First-principles data

At the DFT (PBEsol) level, monoclinic Sn₇S₅Se₂ (C2/m) shows a bulk elastic modulus of 59 GPa. According to SevenNet-l3i5+D3(BJ) (machine-learned potential), Zn3Bi2S2Cl8 (C2/m) has a bulk elastic modulus of 36 GPa. At the DFT (PBEsol) level, tetragonal Al₃Ni₂Co (P4/mmm) (at the lattice parameters of CoNi₂Ga₃) (remark: doubtful: two programs disagree under PBEsol) shows a bulk elastic modulus of 169 GPa. At the DFT (PBEsol) level, cubic PtPu (Pm3̄m) shows a bulk elastic modulus of 125 GPa. At the MACE-MPA-0 (machine-learned potential) level, tetragonal Ni₅HfSc₄ (P4/mmm) shows a bulk elastic modulus of 109 GPa. According to PET-MAD-S 1.6 (machine-learned potential), hexagonal Ti₆Ge₂Ta (P6̄2m) has a bulk elastic modulus of 119 GPa. According to MACE-MPA-0 (machine-learned potential), rhombohedral PbGe₃S₂Te₂ (R3̄m) has a bulk elastic modulus of 51 GPa. According to DFT (PBEsol), trigonal AlNaSe₂ (P3̄m1) has a bulk elastic modulus of 51 GPa. According to DFT (r2SCAN), cubic SnCo₇ (Fm3̄m) has a bulk elastic modulus of 174 GPa. At the rVV10 level, NbMoSe4 (Pmmn) shows a bulk elastic modulus of 48 GPa. At the DFT (r2SCAN) level, CsNa2As (R-3m) shows a bulk elastic modulus of 13 GPa. According to Stillinger-Weber (force field), tetragonal Zn₇STe₆ (I4̄m2) has a bulk elastic modulus of 60 GPa. At the PET-OMAD-S (machine-learned potential) level, trigonal Ta₂HfSiC₄ (P3m1) shows a bulk elastic modulus of 191 GPa. According to hybrid DFT (HSE06), tetragonal HgPtBa₂N (P4/mmm) has a bulk elastic modulus of 57 GPa. At the DFT (LDA) level, tetragonal Al₄InN₂As₃ (I4̄m2) shows a bulk elastic modulus of 98 GPa. At the EAM (force field) level, orthorhombic Ag₆CuCo₅ (Cmmm) shows a bulk elastic modulus of 148 GPa. According to PET-OMAD-S (machine-learned potential), orthorhombic RhV (Pmma) (at the lattice parameters of TaRh) has a bulk elastic modulus of 128 GPa. At the DFT (r2SCAN) level, cubic cesium hexabromoplatinate (Cs₂PtBr₆) (Fm3̄m) (at the lattice parameters of Cs₂NpBr₆) shows a bulk elastic modulus of 5 GPa. According to PET-MAD-S 1.6 (machine-learned potential), trigonal Sc₃As₂Se (P3̄m1) has a bulk elastic modulus of 82 GPa. According to DFT (PBEsol), tetragonal Bi₂Sb₄O₈BrCl (I4/mmm) has a bulk elastic modulus of 77 GPa. According to PET-OMat-S (machine-learned potential), Cs2KNiF6 (Fm-3m) has a bulk elastic modulus of 32 GPa. According to PET-MAD-S 1.6+D3(BJ) (machine-learned potential), cubic HgPbCs₂Cl₆ (Fm3̄m) has a bulk elastic modulus of 29 GPa. According to PET-OMat-S (machine-learned potential), cubic NiW₇ (Im3̄m) has a bulk elastic modulus of 273 GPa. According to BEEF-vdW, RhAsS (Pmn21) has a bulk elastic modulus of 127 GPa. At the DFT (PBEsol) level, tetragonal RuScC₂ (P4/nmm) (at the lattice parameters of ScFeC₂) shows a bulk elastic modulus of 373 GPa. At the DFT (r2SCAN) level, orthorhombic AlPt₂Mn (Cmmm) (remark: not the ground state) shows a bulk elastic modulus of 193 GPa. According to CHGNet 0.3.0 (machine-learned potential), NiGaSn2O6 (R3) has a bulk elastic modulus of 112 GPa. According to PET-OMat-S (machine-learned potential), orthorhombic Ni₂VTa₃ (Fmm2) has a bulk elastic modulus of 201 GPa. According to MACE-MPA-0 (machine-learned potential), rhombohedral aluminum monoxycarbide (Al₂CO) (R3̄m) has a bulk elastic modulus of 182 GPa. At the MACE-MPA-0 (machine-learned potential) level, triclinic PbCdCs₂O₄ (P1̄) shows a bulk elastic modulus of 69 GPa. According to PET-MAD-S 1.6+D3(BJ) (machine-learned potential), Hg5ZnS4Te2 (P3m1) has a bulk elastic modulus of 52 GPa. According to SevenNet-l3i5 (machine-learned potential), Hf4NbC5 (I4/m) has a bulk elastic modulus of 254 GPa.